r²SCAN gives Cd<sub>3</sub>Hg<sub>2</sub>SeTe<sub>4</sub>(100) surface (I-4m2, tetragonal) (9.3 Å thick) (remark: doubtful: it includes the strain energy of another functional's geometry) an E<sub>surf</sub> of 0.23 J/m². SevenNet-l3i5 (machine-learned potential) gives N substituting for C (site 1 of 5) in Hf3Ta3BC5 (P1) (1 in 15) an energy of substitution of -1.13 eV.